Simulation summary

r2SCAN + spin-orbit coupling gives positive charge carriers (holes) in Pt4SeS3 (space group P-4m2, tetragonal) (remark: The undoped crystal's own electrons and holes change the coefficient by 10 μV/K or more up to 10¹⁸ per cm³ at 600 K and up to 10¹⁹ at 900 K, and the second set's often at heavier doping and lower temperature too. Those values hang on the gap, and on giving electrons and holes the same relaxation time. r2SCAN usually makes a gap too narrow. HSE06 gives these bands a gap of 1.44 eV) a maximum PF/τ at 300 K of 20 ×10¹⁰ W/(m K² s), a maximum PF/τ at 600 K of 58 ×10¹⁰ W/(m K² s) and a maximum PF/τ at 900 K of 92 ×10¹⁰ W/(m K² s).
r2SCAN meta-GGA gives In(SeO4)F (space group C2/m, monoclinic) (remark: has imaginary modes; without LO-TO splitting) a maximum zone-center phonon frequency (no LO-TO splitting) of 946 cm^-1.
HSE06 + spin-orbit coupling predicts that electrons in SrBPO5 (space group P3121) has a Seebeck coefficient (1e+18 cm⁻³ doping, 300 K) of -401 uV/K, a Seebeck coefficient (1e+19 cm⁻³ doping, 300 K) of -210 uV/K and a Seebeck coefficient (1e+20 cm⁻³ doping, 300 K) of -67 uV/K.
r2SCAN meta-GGA gives MgInGaO4 (space group R3m, rhombohedral) an electron Fröhlich coupling constant of 1.19, an electron polaron stabilization energy of 89 meV, an effective mass of the electron polaron of 0.34 m₀ and an average LO phonon energy of 73 meV.